Simulation summary

Task: estimate the r2SCAN+rVV10 result for non-crystalline Si30C17N5H48 (2.214 g/cm3) (remark: a learned potential made the glass).
Answer: hydrostatic pressure 7.2 GPa